Calculated properties

[transition-state theory on rev-vdW-DF2//r²SCAN+rVV10 (no better than guessing on published processes)] bare Ru(0001) versus methylated amorphous SiO2 (a model of SiOCH), with 2.8 Si-CH3 and 1.4 OH per nm², initial uptake of bis(cyclopentadienyl)ruthenium after the inhibitor acetylacetone (enol) (100 Pa; a full layer wherever it stays), precursor at 10 Pa (remark: this method missed its lab check on sticking probabilities; first steps on ideal surfaces, not a film's selectivity; one patch of a glass that a learned potential made; the slab may have a lower form; this approach missed its lab check on selectivity; uptake on Ru(0001) may be too high; uptake on SiOCH may be too low): log10 of the ratio of the uptake rate on Ru(0001) to that on SiOCH at 150 °C = 10.8, log10 of the ratio of the uptake rate on Ru(0001) to that on SiOCH at 250 °C = 7.8, log10 of the ratio of the uptake rate on Ru(0001) to that on SiOCH at 350 °C = 6.0